Simulation summary

At the r2SCAN meta-GGA level, MnScCr2Se6 [R3] shows a magnetisation of 0.55 T and a spin polarisation at Fermi level of 100 %.

According to r2SCAN meta-GGA, CaY [P-3m1, no. 164] has a magnetisation of 0.10 T and a spin polarisation at Fermi level of -32 %.

At the r2SCAN meta-GGA level, Y10Ge3Te3 [P-62m, no. 189] shows a magnetisation of 0.085 T and a spin polarisation at Fermi level of -7 %.

At the r2SCAN meta-GGA level, Rh4Cu3Ge [I4/mmm, no. 139] shows a magnetisation of 0.20 T and a spin polarisation at Fermi level of -41 %.

At the r2SCAN meta-GGA level, LaVOTe2 [C2/m, no. 12] shows a magnetisation of 0.22 T and a spin polarisation at Fermi level of 79 %.

At the r2SCAN meta-GGA level, SrCa2MgRh [P4/mmm, no. 123] shows a magnetisation of 0.046 T and a spin polarisation at Fermi level of 14 %.

At the r²SCAN+rVV10 level, Fr2LiEuI6 [Fm-3m, no. 225] shows a magnetisation of 0.16 T and a spin polarisation at Fermi level of 78 %.

At the r²SCAN+rVV10 level, Na2PaBr6 [P-31c] shows a magnetisation of 0.040 T.